DFT results

An O atom (bonded to 4 Zn at 1.92 to 2.21 Å) in InGaZnO4 (amorphous, quench rate = 270 K/ps) (defect-free, melt-quenched sample 2) was studied in DFT-r2SCAN (remark: such values missed their lab check; a learned potential made the glass), where its quadrupole coupling C_Q of ¹⁷O equals -2.81 MHz and its field-gradient asymmetry η equals 0.40. The reaction O-H* + MoCp2H2 → O-MoH2(C5H5)* + CpH (MoCp2H2 = bis(cyclopentadienyl)dihydridomolybdenum) on non-crystalline SiO2 with 4.1 surface OH groups per square nanometer (A = 1.45 nm², P = 10 Pa) was studied in transition-state theory on ωB97M-V//r2SCAN+rVV10 (remark: r2SCAN+rVV10 missed its lab check on sticking probabilities; one patch of a glass that a learned potential made; the adsorbed and transition states count from slightly different forms of the surface; the reference surface relaxed to a lower form; the slab has a lower form; with estimated vibrations), where its log10 of the rate constant of the reaction from the adsorbed state in s⁻¹ (250 °C) equals -0.9.